Calculated properties

| crystal | system | method | remark | impurity segregation energy from substitutional solution in bulk rhodium, energetically most favourable site (negative if bound) [eV] |
|---|---|---|---|---|
| Mg at the Σ5 (001) twist GB in fcc Rh | 1 solute atom per 0.72 nm² | GGA-PBEsol | the same calculation in r2SCAN missed its lab check | -0.49 |